PET-OMat-S (machine-learned potential) run on Sr5MgS6 (C2/m) (remark: without LO-TO splitting) finished: maximum zone-center phonon frequency (no LO-TO splitting) = 257 cm⁻¹
SOGGA run on scheelite LaNbO₄, +3% axial strain in the [001] direction finished: strain-induced change in total energy = 4.429 meV atom⁻¹, σ (uniaxial, tension positive) = 3.661 GPa
r²SCAN run on ordered In₀.₇₅Al₀.₂₅As (Pmm2) finished: min. optical phonon freq. at Γ (imag. as negative) = 52.45 cm⁻¹
AM05 run on ScGaY2N4 (Cmmm) (remark: doubtful: it includes the strain energy of another functional's geometry) finished: formation energy per atom = -1.22 eV/atom